Calculated properties

According to harmonic transition-state theory on optB88-vdW//rev-vdW-DF2, the dissociation of adsorbed HCOOH into adsorbed HCOO and H on Mo(321) with 2.4 preadsorbed Cp ligands per nm² (A = 1.67 nm²) (remark: the same calculation in rev-vdW-DF2 missed its lab check on clean surfaces' barriers; the layer has a lower arrangement that the search missed) has a lg(k_fwd/s⁻¹) at 200 °C of 11.0, a lg(k_fwd/s⁻¹) at 300 °C of 11.4, a lg(k_fwd/s⁻¹) at 400 °C of 11.6 and a base-10 logarithm of the per-site reverse rate constant in s⁻¹ at 300 °C and unit coverages of -0.8.
According to r2SCAN+rVV10, a surface Si atom (bonded to 3 O, and to O of the adsorbate; 1.7 Å below the adsorbate-free surface's top heavy atom) beside intact adsorbed OH on amorphous SiO₂ with a surface OH density of 4.1 nm⁻² (at a coverage of 0.69/nm²) (remark: one small patch, and a learned potential made the glass; the surface is metastable, as it has a lower form; a bond of the surface opens) has a shortest Si–O bond length of 1.62 Å, a longest Si–O bond length of 1.64 Å and a d(Si–O_ads) of 1.60 Å.
According to binary-encounter-Bethe (BEB) theory on G0W0 levels//ωB97X-D3(BJ), gaseous BH(NH2) (name: amidohydridoboron) (remark: not checked against measurements) has a total electron impact ionisation cross-section at 10 eV of 0.237 Å², a total electron impact ionisation cross-section at 12 eV of 0.504 Å², a total electron impact ionisation cross-section at 15 eV of 1.10 Å², a total electron impact ionisation cross-section at 20 eV of 2.19 Å², a total electron impact ionisation cross-section at 30 eV of 3.80 Å² and a total electron impact ionisation cross-section at 50 eV of 5.05 Å².
According to r2SCAN on HSE06 geometries, an indium substitutional on hafnium in ferroelectric orthorhombic HfO₂ (charge 0, spin 1/2, about C1 symmetry, nucleus: Hf with 7 O at 2.05 to 2.20 Å, 2.14 Å from the atom with the most spin) (remark: a lower, rearranged state exists; the electron may be partly the host's own) has a site spin magnetisation (Voronoi-cell integration) of -0.006 electrons.
At the ωB97X-D3(BJ) level, gaseous Sn(CH3)I3 shows an electric dipole magnitude of 2.20 D.
According to TASK on r2SCAN geometries, Zn₂SnO₄ (P₄₁₂₂) with Ge at 3.1×10²¹ cm⁻³ on 12.5% of Zn sites (periodic neutral impurity centers of point group 2, first coordination shell of 4 O, pristine r2SCAN lattice vectors, non-SOC calculation) (remark: not checked against measurements; another form is close in energy, and other methods may prefer it; the conduction band edge is ill-defined) has a doping-induced shift of the lowest level of the split conduction band edge of -1.716 eV, an unfolded spectral weight of the lowest component of the split conduction band minimum of 48 %, a change in energy on doping of the second-lowest level arising from the conduction band edge splitting of 0.882 eV and a spectral weight of the first excited sublevel of the split conduction band minimum (CBM) of 48 %.
At the DD-r2SCAN level, interstitial silicon in diamond cubic Si (space group Fd-3m) (total magnetic moment 1 μB for q = +1 and 0 μB for q = 0, metastable configuration at q = +1) (remark: one charge is never the lowest (negative U)) shows a mass-weighted atomic displacement between the relaxed +1 and 0 charge states of 5.58 amu^½ Å and a largest atomic displacement between the +1 and 0 charge states of 0.86 Å.
At the r2SCAN+rVV10 level, an unsupported (10-10) nanosheet of 6 cation layers taken from the wurtzite polymorph of ZnO (P6_3mc) (2×1 cell, bare, 1 Ga on Zn sites and 1 N on O sites per 34 Å² cell, dopants in the second cation layer) (remark: not checked against measurements) shows a mean doping-induced bond-vector change in cation layer 1 from the dopant-side face of 0.05 Å, a mean doping-induced bond-vector change in cation layer 2 from the dopant-side face of 0.08 Å, a mean doping-induced bond-vector change in cation layer 3 from the dopant-side face of 0.04 Å, a mean doping-induced bond-vector change in cation layer 4 from the dopant-side face of 0.01 Å, a mean doping-induced bond-vector change in cation layer 5 from the dopant-side face of 0.01 Å and a mean doping-induced bond-vector change in cation layer 6 from the dopant-side face of 0.00 Å.
At the HISS level, an O vacancy in amorphous In2O3 (in cells of 150 atoms) (per-site values, averaged) (remark: a learned potential made the glass; not checked against measurements) shows an Ea,min (single vacancy hop, q = +2) of 0.59 eV.
At the ωB97M-V/SMD//B3LYP-D4 level, the first transition state in the aqueous cleavage of the In-O bond of In(OH)2(H2O)-OSi(OH)3 (a cluster model of a silicate of In) by H2O2 (keeping its O-O bond) (3 further explicit waters, etchant at 1 mol/L, a path on which the metal first binds the new group; at this point: In-O forms) shows a Wiberg bond index of the In–O bond to the leaving group of 0.43, a charge of the central In in Knizia's intrinsic atomic orbital scheme of 1.59 e, an IAO partial charge of the leaving oxygen atom of -1.05 e and a WBI of the forming In–O bond of 0.08.
At the PBEsol on HSE06 geometries level, Ru on Al's site in wurtzite AlN (space group P63mc) (charge +2, spin 1/2, about Cs symmetry, nucleus: Al with 4 N at 1.86 to 1.96 Å, 3.05 Å from the atom with the most spin, mean of 2 alike) shows an e²qQ/h of ²⁷Al of 8.88 MHz and a site spin magnetisation (Voronoi-cell integration) of 0.003 electrons.
According to LAK on r2SCAN geometries, a Zn atom (bonded to 4 O; 2.93 Å from the defect) at interstitial H (charge -1; as a hydroxyl; nearest metals Zn at 2.5 Å, Zn at 2.5 Å, Zn at 2.8 Å, Zn at 2.9 Å and Ga at 3.0 Å) in amorphous oxide of Ga and Zn in the atomic ratio 1:5 (remark: such values missed their lab check; a learned potential made the glass; metals trap two of the electrons, and in HSE06 such forms are almost never as stable as charge +1; includes a lasting rearrangement of the glass) has a ⁶⁷Zn quadrupolar coupling constant C_Q of 12.5 MHz.
According to harmonic transition-state theory on rev-vdW-DF2, the reaction Ru(MeCp)2* → Ru(cyclo[C(CH2)CHCHCHCH])(MeCp)* + H* on Ru(0001) precovered with 1.3 (MeCp) per nm² (A = 1.59 nm²) (remark: this method missed its lab check on clean surfaces' barriers; any barrier to entering the layer is left out; may be too fast, as any rise to the separated fragments isn't counted) has a log10 of the reactive sticking coefficient at 300 °C, neglecting site blocking by the layer of -0.2.
According to rev-vdW-DF2, the band of the umbrella of CH3 bonded to N (mixed with the antisymmetric deformation of CH3 bonded to Si; 2 modes per cell) at the reacting site after the step SiMe3(NMe2) → SiMe3* + NMe2* on Ga₂O₃(010) (β phase, clean surface) (simulation cell of 1.4 nm²) (remark: not checked against measurements; the product may have lower forms) has a per-cell infrared absorption intensity for light polarized normal to the surface of 0.2 km/mol.
According to r2SCAN meta-GGA, a Si monovacancy in the vicinity of the Si₀.₇₅Ge₀.₂₅(001)/SiO₂ interface with Si₀.₇₅Ge₀.₂₅ biaxially strained to the Si lattice parameter (d = 2.2 Å from interface 1 into Si₀.₇₅Ge₀.₂₅, Ge_1Si_3 coordination, Fermi level at the Si₀.₇₅Ge₀.₂₅ valence-band maximum, Si reference) (remark: one site in one model; not checked against measurements) has a formation energy, charge state -2 of 3.10 eV.
At the r2SCAN on HSE06 geometries level, vanadium (V, which isn't a vacancy) on Zr's site in monoclinic ZrO2 (space group P21/c) (charge 0, spin 1/2, about C1 symmetry, nucleus: Zr with 7 O at 2.04 to 2.29 Å, 3.15 Å from the atom with the most spin) (remark: not checked against measurements) shows a quadrupolar coupling constant of ⁹¹Zr of -23.4 MHz.
According to RPBE//rev-vdW-DF2, the surface dissociation step CHCCCH* + * → CHCCC* + H* on Al/Ru-terminated RuAl(110) has a forward activation barrier from the adsorbed reactant of 0.92 eV and a transition-state energy referenced to the vapour-phase reactant of -2.05 eV.
According to r2SCAN+rVV10, initially bare diamond(100), with symmetric dimers (2×1), after adsorbing 7.9 HF per nm² (1.01 nm² cell) (remark: from a provisional projection; r2SCAN+rVV10's magnetism here may be an artefact) has a F-C ICOHP (avg.), added F attached to 1 C of -11.76 eV and a mean F-C bond order (ICOBI) for added F bonded to 1 C of 0.87.
At the DD-PBE0 on HSE06 geometries level, a beryllium substitutional on silicon paired with a phosphorus substitutional on silicon in 4H-SiC (space group P6₃mc) (4H polytype, charge 0, spin 1/2, on the hexagonal site of Si and the quasi-cubic site of Si, about C1 symmetry, nucleus: P with 4 C at 1.78 to 1.84 Å, part of the defect, 4.51 Å from the atom with the most spin) (remark: the isotropic part lacks core polarization) shows an A_iso(³¹P) of 0.23 MHz and a dipolar ³¹P hyperfine coupling T (A∥ = A_iso + 2T) of 1.06 MHz.
At the transition-state theory on HSE06-D3(BJ)//r2SCAN+rVV10 level, the reaction SnCl2(g) → SnCl2* (addition to dangling bonds; the Sn atom bridges the two sites) at neighbouring atoms of two dimers in one row (bare Ge and bare Ge) on clean (001) surface of germanium with 2×1 periodicity (surface supercell of 2.56 nm²) (remark: r2SCAN+rVV10 missed its lab check on barriers; a barrierless path may exist; a lower path may exist; the saddle may be that of another motion) shows a log10 k_ads→TS (k in s⁻¹) at 300 °C of 8.2, a log10 k_ads→TS (k in s⁻¹) at 400 °C of 8.9 and a log10 k_ads→TS (k in s⁻¹) at 500 °C of 9.4.
According to HSE06 on r2SCAN geometries, an O atom (bonded to 2 In and 2 Zn; 2.68 Å from the defect) at an O vacancy holding one H (charge +1; as H on metal; the missing O was bonded to 2 In and 2 Zn; nearest metals Zn at 1.9 Å, In at 2.3 Å, Zn at 2.6 Å, In at 2.7 Å and Zn at 3.1 Å) in amorphous oxide of In and Zn in the atomic ratio 1:2 (remark: such values missed their lab check; a learned potential made the glass) has a ¹⁷O quadrupolar coupling constant C_Q of -1.75 MHz.
At the PW6B95-D3(BJ)//ωB97X-D3(BJ) level, the ligand-exchange pathway from InH₂Cl + SiH₄ to InH₃ + SiH₃Cl in the gas phase (remark: not checked against measurements) shows a heat of reaction ΔH at 298 K of 40.8 kJ/mol.
At the HSE06 hybrid DFT level, an arsenic substitutional on nitrogen paired with a boron substitutional on gallium in wurtzite GaN (space group P6₃mc) (charge +1, spin 1/2, about Cs symmetry, nucleus: N with 4 Ga at 1.93 to 1.96 Å, 3.38 Å from the atom with the most spin, mean of 2 alike) shows an atomic p spin population ρp (PAW sphere) of 0.025 electrons.
At the HSE06-D3(BJ)//r2SCAN+rVV10 level, the etch step (*N)3SiF + HF(g) + HF(g) → (*N)2SiF2 + *NH + HF(g) (HF breaking the Si-N back bond, with a second HF as the proton's relay) on amorphous Si₃N₄ surface terminated with 4.3 NH₂ and 4.3 NH per nm² (reacting Si: initial d(Si-F) = 1.60 Å, d(Si-N) = 1.73, 1.76, 1.78 Å, 1.78 Å bond broken, 1.16 nm² supercell) (remark: its edge-sharing tetrahedra may be unusually reactive; one patch of a glass that a learned potential made; one site of one small amorphous model; the surface is metastable, as it has a lower form) shows a calculated electronic band gap of the thin slab model at the end of the step, including surface states, with any evolved gas removed of 4.62 eV, an E_HOMO of the reacted slab (E_vac = 0, any gas product removed) of -5.64 eV and a lowest unoccupied energy level of the slab relative to vacuum after the reaction step and removal of any gaseous product of -1.02 eV.
At the r2SCAN+rVV10 level, a freestanding rutile-type TiO₂ (P42/mnm) nanosheet with (110) faces and a thickness of 6 cation layers (2×1 surface cell, unpassivated surfaces, 2 Lu_Ti and 1 V_O per 38 Å² supercell, dopants in the central layers of the slab) (remark: not checked against measurements) shows a mean effective coordination number (ECoN) of Lu of 5.75, an average bond length d_avg at the Lu site of 2.200 Å, a mean net atomic charge of Lu from Bader analysis of 2.13 e, a min. Lu–Lu pair distance of 3.36 Å, a minimum distance between Lu and the oxygen vacancy of 1.16 Å and an average change in host bond vectors far from the dopant sites of 0.03 Å.
At the r2SCAN meta-GGA level, an In atom (bonded to 6 O; to 5 O without the defect; 2.93 Å from the defect) at an O vacancy (charge +2; the missing O was bonded to 2 In, 1 Ga and 1 Zn; nearest metals In at 1.9 Å, Ga at 2.0 Å, In at 2.6 Å, In at 2.9 Å and Zn at 3.2 Å) in amorphous indium gallium zinc oxide with an atomic ratio of In:Ga:Zn = 3:1:2 (remark: not checked against measurements; a learned potential made the glass; includes a lasting rearrangement of the glass; without the cell's charged background, about 0.2 eV higher per unit of positive charge; with the core hole its sign may differ) shows an initial-state In 1s core-level binding energy shift relative to the In average in the defect-free film of 0.35 eV and an In 1s binding energy shift in the initial-state approximation, relative to the same atom without the defect of 0.06 eV.
According to LAK on r2SCAN geometries, a Ga atom (bonded to 5 O at 1.82 to 2.25 Å) in amorphous In-Ga-Zn oxide (In:Ga:Zn = 5:1:3) (defect-free, quenched sample 6) (remark: such values missed their lab check; a learned potential made the glass; the sign means little, as η is near 1) has a NQCC C_Q for Ga-71 of -18.8 MHz.
At the PBEsol on r2SCAN geometries level, H on O's site (2.0 Å into the monoclinic HfO2(010) from the electrode's outer plane; nearest its centre are H at 0.0 Å, Ti at 2.1 Å and Hf at 2.2 Å) in a stack of monoclinic HfO2(010) between TiN(001) electrodes with 3.7 more O per nm² (remark: atoms' shifts narrowly missed their lab check; one small model of the interface) shows an initial-state Ti 2p XPS shift produced by the defect at a single atomic site 2.1 Å from its center of -0.44 eV, an initial-state Hf 4f core-level shift (CLS) in binding energy due to the defect for a single atom at 2.2 Å from its centre (lower in value of 2 inequivalent sites there) of 0.07 eV, a defect-induced initial-state Hf 4f binding-energy shift for one atom 2.2 Å from the defect center (higher-valued of 2 site types at that distance) of 0.15 eV, an initial-state O 1s XPS shift produced by the defect at a single atomic site 2.6 Å from its center of 0.16 eV, an initial-state O 1s core-level shift (CLS) in binding energy due to the defect for a single atom at 2.7 Å from its centre (lower in value of 2 inequivalent sites there) of 0.09 eV and a defect-induced initial-state O 1s binding-energy shift for one atom 2.7 Å from the defect center (higher-valued of 2 site types at that distance) of 0.16 eV.
At the HSE06 on r2SCAN geometries level, an O atom (of a hydroxyl; neighbours In at 2.05 Å (which has 6 O), In at 2.12 Å (6 O); H at 0.978 Å; 0.98 Å from the defect) at interstitial H (charge +1; as a hydroxyl; nearest metals Ga at 2.3 Å, In at 2.5 Å, Zn at 2.5 Å, In at 2.8 Å and In at 3.4 Å) in InGaZnO₄ in the amorphous state (remark: such values missed their lab check; a learned potential made the glass; includes a lasting rearrangement of the glass; the sign means little, as η is near 1) shows a ¹⁷O quadrupolar coupling constant C_Q of 7.03 MHz and an electric field gradient asymmetry parameter of 0.83.
According to harmonic transition-state theory on RPBE//rev-vdW-DF2, the reaction Rh(acac)(cod)* → Rh(cyclo[CH2CH2CHCHCH2CHCHCH])(acac)* + H* on Rh(111) precovered with 15.9 Zn per nm² (1.57 nm² cell, acac: acetylacetonate, cod: 1,5-cyclooctadiene) (remark: may be too fast, as any rise to the separated fragments isn't counted) has a log10 of the reaction probability per incident gas molecule at 300 °C of -30.9.
At the r2SCAN meta-GGA level, a boron-on-nitrogen antisite defect in h-BN (space group P6₃/mmc) (total magnetic moment 1 μB for q = +1 and 0 μB for q = 0) (remark: this method missed its lab check) shows a (+1/0) thermodynamic transition level above the valence band edge of 0.26 eV and a (+1/0) thermodynamic transition level below the conduction band edge of 4.52 eV.
At the ωB97X-D3(BJ) level, the product complex of the gas-phase reaction Ru(C2H5)Cp(CO)2 + SiH(OSiH3)3 → RuH(C2H5)(CO)2 + Si(OSiH3)3(cyclo[CHCHCHCHCH]) (singlet; second reactant: a molecular model of a hydride; surface modeled: silica) shows a Ru–C distance (bond broken in the reaction) of 2.40 Å, a Mayer bond order of the Ru–C bond broken in the reaction of 0.81, a Si–H distance (bond broken in the reaction) of 4.15 Å, a Mayer bond order of the Si–H bond broken in the reaction of 0.00, a ruthenium–hydrogen distance for the bond that the reaction forms of 1.59 Å and a Mayer bond order of the Ru–H bond formed in the reaction of 0.85.